DFT results

| Formula | Space group | Functional | Average volume per atom [Å³ per atom] |
|---|---|---|---|
| As4Pb2SiSn | I-4 | HISS | 27.3 |
| AlW2 | P63/mmc | HSE06 hybrid DFT | 15.3 |
| HfNb2Pt | P42/mmc | PET-OMat-S (machine-learned potential) | 18.3 |
| Ge3TiO8 | P2/m | r2SCAN meta-GGA | 9.6 |